Simulation summary

According to ωB97M-V/SMD//B3LYP-D4, the second activated complex formed as HF splits the molybdenum–oxygen bond of MoO$_2$(OH)-OMoO$_2$OH (a cluster mimicking MoO$_3$) in aqueous solution (4 further explicit waters, etchant at 1 mol/L, a path on which the metal first binds the new group; at this point: Mo-O breaks and H transfer) has a WBI(Mo–O_leaving) of 0.11, an IAO charge on the central Mo atom of 1.93 e and a charge of the departing O atom in the intrinsic atomic orbital basis of -0.66 e.
According to optB88-vdW//rev-vdW-DF2, N$_2$O* → NO* + N* on Ir(111) precovered with 2.9 PF$_3$/nm² (slab cell with a surface area of 1.03 nm²) (remark: the same calculation in rev-vdW-DF2 missed its lab check on clean surfaces' barriers; the barrier may be too high, as the path starts above the reactants' lowest state; the saddle has no imaginary mode on a rigid slab; an earlier saddle may be higher) has a reaction barrier measured from the adsorbed reactant of 0.50 eV, a reverse barrier referenced to the products adsorbed separately of 1.59 eV, an energy of the activated complex relative to the reactant in the gas phase of -0.20 eV and a coverage-induced shift of the transition-state energy from its clean-surface value, both relative to the gas phase of 0.01 eV.
At the dielectric-dependent r2SCAN hybrid on r2SCAN geometries level, Ir_Si at the 60° perfect dislocation in Si (space group Fd-3m) (Burgers vector 1/2⟨110⟩, line along ⟨110⟩, glide plane (111), core structure: glide set, with a 5/7 ring and its core atoms paired along the line, one defect per 15.4 Å of line) (remark: the same calculation in r2SCAN missed its lab check) shows a binding energy to the dislocation (positive = attractive) for a mid-gap Fermi level, charge state -1 at the core and +1 in the bulk of 1.08 eV.
At the r2SCAN on r2SCAN+rVV10 geometries level, an N atom (in a molecule with no bond to the surface; bonded to N and C) of intact adsorbed benzotriazole on hydroxylated α-Al$_2$O$_3$(0001) (15.3 bridging OH/nm²) (adsorption density 0.73 nm⁻²) shows a N Bader charge (ground state) of -0.61 e, a Bader charge on N in the core-hole state, including the charge of the hole of -0.72 e and an adsorbate Bader electron gain in the core-hole state (overstates charge transfer) of 0.10.
At the r2SCAN with semicore states level, an O atom (bonded to 1 In and 2 Ga at 1.85 to 2.08 Å) in a-InGaO (In:Ga = 1:5) (quenched, defect-free, sample ID 3) (remark: such values missed their lab check; a learned potential made the glass) shows a ¹⁷O quadrupolar coupling constant C_Q of 5.41 MHz.
At the r2SCAN+rVV10 level, GaN(0001) with 75% of the surface Ga atoms terminated by OH and 25% by H$_2$O, after adsorption of 1.9 HF/nm² (1.05 nm² slab cell) (remark: a rebuilt layer, which a real surface needn't reach; from a provisional projection; the polar slab has an unscreened field; the starting surface has a lower form) shows a mean ICOHP per H-N bond, added H with 1 N neighbors of -9.26 eV and an average H–N ICOBI of added H atoms coordinated to 1 N of 0.85.
According to r2SCAN with a full core hole, an O atom (of a hydroxyl; neighbours In at 2.18 Å (which has 5 O), In at 2.30 Å (5 O), In at 2.35 Å (6 O); H at 0.977 Å; 0.98 Å from the defect) at interstitial H (charge +1; as a hydroxyl; nearest metals In at 2.6 Å, In at 2.6 Å, In at 2.7 Å, Ga at 2.8 Å and Ga at 2.8 Å) in reduced-density amorphous InGaZnO$_4$ (ρ = 5.53 g cm⁻³) (spectral broadening 1 eV, measured ZnO peak used as the energy calibration standard) (remark: not checked against measurements; a learned potential made the glass; includes a lasting rearrangement of the glass) has a maximum cross-section σ$_{max}$ of the 1st of 3 O K-edge absorption peaks of 1.32 Mb, a X-ray absorption cross-section σ at the 2nd of 3 O K-edge peaks of 1.28 Mb and a photoabsorption cross-section σ at the 3rd of 3 O K-edge peaks of 0.41 Mb.
According to TASK, N_O defect near the interface between amorphous HfO$_2$ and the amorphous InGaZn$_4$O$_7$ beneath it (0.7 Å deep in the a-HfO$_2$ layer measured from interface 2, bonded to 3 Hf) (remark: one site in one model; not converged with the cell's size; the same calculation in HSE06 missed its lab check) has an effective electron correlation energy, U_eff, of the defect in charge state 0 of -0.44 eV.
According to HSEsol, the $\mathrm{Si_{Ga}}$-$\mathrm{Mg_{Ga}}$ associate in monoclinic Ga$_2$O$_3$ (lowest formation energy configuration for each q) (remark: not checked against measurements) has a relaxation volume of the defect with charge +1, electron chemical potential at the VBM of -0.6 Å3 and a relaxation volume (charge state +1, electron reservoir at the CBM) of 6.5 Å3.
At the detailed balance with unit sticking on optB88-vdW//rev-vdW-DF2 level, CH3CCH adsorbed on Rh(100) (remark: the same calculation in rev-vdW-DF2 missed its lab check on binding energies) shows a common logarithm of the desorption rate coefficient k$_{des}$ in s⁻¹ at 200 °C of -16.0, a common logarithm of the desorption rate coefficient k$_{des}$ in s⁻¹ at 300 °C of -10.2 and a common logarithm of the desorption rate coefficient k$_{des}$ in s⁻¹ at 400 °C of -6.2.
At the B3LYP-D4/C-PCM with no outer waters level, [TaOF$_2$(OH)$_2$(H$_2$O)]− in water (distorted octahedral singlet complex) shows a distance from the most positive H to its bonded O atom of 0.971 Å, a zero-point energy of 145.2 kJ mol⁻¹ and a ligancy of Ta of 6.
According to GGA-PBEsol, Bi_2 on the Ru(0001) surface with θ_H = 1 ML in fcc hollows (without surface reaction) (remark: the same calculation in r2SCAN+rVV10 missed its lab check) has an energy change on going from the flat-lying to the heaped or upright form of 2.65 eV.
At the HSE06 on r2SCAN+rVV10 geometries level, substitutional O on the N site at the 180° domain wall lying in the (11-20) plane of wurtzite GaN (armchair polarity-inversion boundary, defect charge +1, one per 114 Å² of interface, migration without kinks or bulging) (remark: not checked against measurements) shows a pristine-wall migration barrier for the same area of wall of 2.262 eV.
At the transition-state theory with Eckart tunneling on ωB97M-V//ωB97X-D3(BJ) level, Al(C$_2$H$_5$)$_2$(NH$_2$) + NH$_3$ → Al(C$_2$H$_5$)(NH$_2$)$_2$ + C$_2$H$_6$ (gas-phase protonolysis) (remark: this method missed its lab check on rates) shows a log₁₀[k$_∞$(100 °C)/(cm³ molec⁻¹ s⁻¹)] of -17.5, a log₁₀[k$_∞$(200 °C)/(cm³ molec⁻¹ s⁻¹)] of -16.6, a log₁₀[k$_∞$(300 °C)/(cm³ molec⁻¹ s⁻¹)] of -15.9 and a log₁₀[k$_∞$(400 °C)/(cm³ molec⁻¹ s⁻¹)] of -15.4.
At the r²SCAN level, an O atom (bonded to 2 In and 2 Zn; 2.96 Å from the defect) at an O vacancy holding one H (charge +1; as H on metal; the missing O was bonded to 1 In and 3 Zn; nearest metals Zn at 1.7 Å, Zn at 2.0 Å, Zn at 2.3 Å, In at 2.8 Å and In at 3.1 Å) in a-InZnO (In:Zn = 1:2) (remark: such values missed their lab check; a learned potential made the glass; includes a lasting rearrangement of the glass) shows a ¹⁷O quadrupolar coupling constant C_Q of -3.41 MHz and an asymmetry parameter of the nuclear quadrupole interaction of 0.51.
At the r2SCAN+rVV10//rev-vdW-DF2 level, Al(Me-amd)(C2H5)2 adsorbed on Al/Cu-terminated θ-CuAl2(101) (Me-amd: N,N'-dimethylacetamidinate) (remark: the same calculation in rev-vdW-DF2 missed its lab check) shows a binding energy to the surface (negative if bound) of -1.70 eV and a formation energy (reference phases: Al(s), CH$_4$(g), NH$_3$(g), H$_2$(g)) of 5.31 eV.
According to DD-r2SCAN, $\mathrm{Sc_{Hf}}$ in hafnon (HfSiO$_4$) (total spin moment of 2 μB in the +1 charge state and 1 μB in the 0 charge state) (remark: the same atoms are lower as another defect; such values missed their lab check) has a 1D effective phonon energy ħΩ, charge +1, +1/0 CCD of 34 meV, a Franck–Condon shift d$_{FC}$ in charge state 0, from the geometry of charge state +1 of 1.46 eV, a S (q = 0, from the q = +1 geometry) of 32, a 1D effective phonon energy ħΩ, charge 0, +1/0 CCD of 40 meV and a spectral width of the emission at T = 0 K (e⁻ capture, initial q = +1) of 0.57 eV.
According to r2SCAN+rVV10, the band of the Si-O stretch of OH bonded to Si (mixed with the bend of OH bonded to Si; motion of the slab's own bonds; the lower in wavenumber of 2 such; one mode per cell) at the reacting site before the step O-H* + (O)2MoCl3* → (O)3MoCl2* + HCl (earlier: MoCl5 binds at O-H and loses Cl as HCl, then the grafted group loses Cl as HCl to another O-H) on amorphous SiO$_2$ slab bearing 4.1 OH per square nanometer of surface (1.5 nm² per periodic cell) (remark: such values missed their lab check in r2SCAN+rVV10; one small patch, and a learned potential made the glass; noisy force constants) has a harmonic frequency ω of 878 cm⁻¹.
At the r2SCAN-D4//rev-vdW-DF2 level, solid Ga(hfac)(Me)2 (hypothetical molecular crystal isostructural with the In analogue, space group I41/a, 8 f.u. per primitive cell, ordered approximation to a disordered crystal) (remark: the same calculation in rev-vdW-DF2 missed its lab check on differences between like compounds; melting and decomposition are ignored; this method overstates metal-organics' vapor pressures, on average over tenfold) shows a log₁₀(P$_{sat}$/Pa) at -75 °C of -0.7, a log₁₀(P$_{sat}$/Pa) at -25 °C of 2.8, a log₁₀(P$_{sat}$/Pa) at 25 °C of 5.1 and a subl. temp. (VP = 1 mmHg) of 236 K.
According to PBEsol ΔSCF on r2SCAN geometries, the $\mathrm{Cl_{Te}}$-$\mathrm{As_{Te}}$ associate in sphalerite-type CdTe (charge 0, atom: Cd with 1 As at 2.54 Å and 2 Te at 2.82 Å, 2.5 Å from the defect) (remark: such values missed their lab check, which had only other elements) has a Cd 3d binding energy shift with respect to the pristine bulk of 0.02 eV.
At the r²SCAN level, $\mathrm{V_{C}}$ in 3C-SiC (total spin moment of 0 μB in the +2 charge state and 1 μB in the +1 charge state) shows a ΔQ (+2/+1) of 1.56 amu^½ Å and a largest shift in atomic position between the relaxed +2 and +1 charge states of 0.12 Å.
According to r2SCAN+rVV10//rev-vdW-DF2, the Fe(hfac)2 molecular crystal (ordered representation of a disordered molecular crystal, in space group C2/c, primitive cell containing 4 formula units) (remark: the same calculation in rev-vdW-DF2 missed its lab check on differences between like compounds) has a static sublimation energy without vibrational contributions of 137.2 kJ mol⁻¹ and an enthalpy of sublimation at 298 K, estimated as the static sublimation energy minus 2RT of 132.3 kJ mol⁻¹.
According to r2SCAN+rVV10 on r2SCAN geometries, one impact of a neutral 50 eV Ar atom on hydroxylated monoclinic HfO2(-111), with 2.3 terminal OH, 2.3 bridging OH and 2.3 H2O per nm² (incident along the normal, aimed at a point 0.1 Å from the highest Hf atom, on a line that passes 1.78 Å from O 1.0 Å below the top and 0.10 Å from Hf 2.1 Å below the top, slab at 0 K) (remark: not checked against measurements; the pseudopotentials make the closest collision's repulsion too high; one trajectory, not a mean; too near zero to tell its sign) has a permanent energy change of the relaxed substrate and any sputtered or scattered species at rest, referenced to the unbombarded substrate and free projectile of 0.09 eV.
At the r2SCAN+rVV10 level, a substrate-free Hf$_{0.5}$Zr$_{0.5}$O$_2$ film 6 cation layers thick, cut parallel to the (101) plane of the tetragonal P42/nmc crystal (indexed on a 3.6 × 3.6 × 5.2 Å cell, Hf and Zr in alternate planes, with 2 H2O taken up on each face, doped with 2 La for Hf and 1 O vacancy per 45 Å² cell, dopants in the middle layers) (remark: not checked against measurements; the doped film is only metastable; sensitive to the arrangement of H; the k-mesh can miss a band edge) shows an E$_{vac}$ − E$_{VBM}$ at the face with the higher vacuum level before doping of 6.85 eV, an E$_{vac}$ − E$_{VBM}$ at the face with the lower vacuum level before doping of 6.59 eV, an EA on the side with the higher vacuum level before dopant incorporation of 2.82 eV, an electron affinity at the face with the lower vacuum level before doping of 2.56 eV and a theoretical E$_g$ (counting any surface states) of 4.03 eV.